[HSE06 on r2SCAN geometries] amorphous Ga-Zn oxide (Ga:Zn = 2:1), O atom (bonded to 2 Ga; 2.71 Å from the defect) at an O vacancy with one H 2.8 Å away (charge -1; as H on metal; the missing O was bonded to 2 Ga and 1 Zn; the metals nearest to the vacant site are Ga at 1.5 Å, Ga at 1.5 Å, Zn at 2.6 Å, Ga at 3.5 Å and Zn at 3.5 Å) (remark: such values missed their lab check; a learned potential made the glass; metals trap two of the electrons): C_Q(¹⁷O) = -5.60 MHz
[DD-PBE0 on HSE06 geometries] sapphire (alumina), Ni_i, charge -1, spin 1/2, about C1 symmetry, nucleus: Al with 5 O at 1.79 to 2.15 Å and 1 Ni at 2.18 Å, 2.18 Å from the atom with the most spin (remark: this charge is never the stable one; the isotropic part lacks core polarization): isotropic component of the aluminum-27 hyperfine interaction = 119 MHz, b(²⁷Al) = (A∥ − A_iso)/2 = 3.16 MHz
[ωB97M-V/SMD//B3LYP-D4] transition state in the aqueous cleavage of the Zr-N bond of Zr(OH)3-NHZr(OH)3 (a cluster model of the oxidised surface of a nitride of Zr) by OH⁻, 3 further explicit waters, etchant at 1 mol/L, hydrolysis; at this point: Zr-N breaks: Wiberg bond index of the Zr–N bond to the leaving group = 0.05, q_IAO(central Zr) = 1.74 e, IAO partial charge of the leaving nitrogen atom = -1.00 e
[PW6B95-D3(BJ)//ωB97X-D3(BJ)] the gas-phase insertion BBr3 + SiHCl → BBr2SiHBrCl: enthalpy change from reactants to products at 298 K = -204.5 kJ/mol
[r2SCAN on HSE06 geometries] diamond (carbon), (Ge_C + O_C) complex, charge +1, spin 1/2, about Cs symmetry, nucleus: C with 4 C at 1.48 to 1.55 Å, 1.48 Å from the atom with the most spin, mean of 2 alike (remark: in a test radical the isotropic part was over 25% off the all-electron value): isotropic HFCC for ¹³C = -27.1 MHz, anisotropic ¹³C HFC A_aniso (A∥ = A_iso + 2A_aniso) = 1.48 MHz
[rev-vdW-DF2] Pt(111) (clean surface), ordered monolayer of the sulfonic acid C12H26O3S (R-SO3H → RSO3* + ½ H2, R = dodecyl), 4.28 molecules per square nanometre, with 2 in the computational cell (remark: includes a rearrangement of the surface): total number of gauche linkages in the tails = 0 per cell, average number of bonds to the surface = 3 per molecule, average length of the bonds between the molecule's oxygen and surface platinum = 2.30 Å
[rev-vdW-DF2] reaction Rh(cod)(Cp)* + H* → Rh(cod)* + CpH* on Rh(111) precovered with 10.2 H per nm², 1.57 nm² cell, cod: 1,5-cyclooctadiene (remark: this method missed its lab check on clean surfaces' barriers; a lower path may have been missed; only an estimate, as no saddle converged): Ea relative to separately adsorbed reactants = 0.90 eV
[transition-state theory on r2SCAN+rVV10] glassy WO3, reaction W-O + NH3 → W-NH2 + H-O of one molecule with one W-O bond, for one 1.94 Å W–O bond chosen for its low-energy transition state, attacked W coordinated by 5 O, leaving O by 2 W, W–O–W angle 105° (remark: not checked against measurements; a learned potential made the glass; other bonds change too; its cells are open ones, with large voids; no tunnelling or back reaction): log10 of the frequency factor in s⁻¹ at 25 °C, zero-point term included = 15.0, log10 of the frequency factor in s⁻¹ at 400 °C, zero-point term included = 13.6, log10 of the frequency factor in s⁻¹ at 900 °C, zero-point term included = 13.2
[PBEsol ΔSCF on HSE06 geometries] SiO2/4H-SiC(1-100), Si atom (bonded to 4 O at 1.59 to 1.77 Å; 3.9 Å from the defect's centre; 3.0 Å into the amorphous SiO2 from the interface) at an O vacancy (charge +2; 4.6 Å into the amorphous SiO2 from the interface) in a stack (remark: atoms' shifts narrowly missed their lab check; one small model of the interface; atoms move off their sites; the frozen core made Si's shifts 12% too large in test molecules; includes this model's interface dipole): final-state contribution to the Si 2p core-level shift relative to the mean line inside defect-free 4H-SiC = 1.25 eV
[optB86b-vdW on r2SCAN geometries] vanadium nitride (space group P-6m2, No. 187), Ti diffusion by exchange with a vacancy, on the V sublattice, in a pair with one V vacancy (remark: not checked against measurements): solute–vacancy binding enthalpy at 0 K (positive when the pair is bound) = 0.33 eV
[optB86b-vdW] a bilayer of MoSiGeN4 (N-Si-N-Mo-N-Ge-N from the bottom) on WSi2N4 in AbBcBbA BcCaCcB stacking, sites lettered from the bottom, anions in capitals, strained to a common lattice (remark: not checked against measurements): van der Waals gap (distance between facing atomic planes) = 2.987 Å, electrostatic potential of the top vacuum region relative to the bottom one = -414.1 mV, wavenumber of the rigid-layer shear mode = 15.9 1/cm, layer-breathing phonon frequency with the layers treated as rigid = 28.7 1/cm
[ωB97X-D3(BJ)] transition state of the gas-phase protolysis Ta(N(CH3)2)5 + N2H4 → Ta(N(CH3)2)4(NH2NH) + HN(CH3)2, on the singlet potential energy surface: length of the Ta-N bond being cleaved = 2.29 Å, Ta-N Mayer bond order (breaking bond) = 0.53, length of the H-N bond being cleaved = 1.27 Å, H-N Mayer bond order (breaking bond) = 0.49, forming Ta–N bond length = 2.27 Å, MBO of the forming Ta–N bond = 0.68